First-principles data

Compound, Space group, Functional, Result
Na₅CuO₄, P4/nmm, r²SCAN, average electron effective mass 0.86 mₑ
CaGe3Se4, Pm, HSE, calculated VBM–CBM gap 0.98 eV
YNi₂Al₂, P4/nmm, r²SCAN, ε_2^inter(0.5 eV) 81; ε_2^inter(0.75 eV) 38; ε_2^inter(1 eV) 24; ε_2^inter(1.25 eV) 18; ε_2^inter(1.5 eV) 14; ε_2^inter(2 eV) 14
Rb₂K₂BeP₂, R-3m, r2SCAN+rVV10, band-gap shift per unit pressure 142 meV/GPa; calculated band-gap deformation potential dE_g/d ln V -2.67 eV; calculated volume deformation potential of the minimum direct band gap -3.10 eV; inverse volume compressibility 18.8 GPa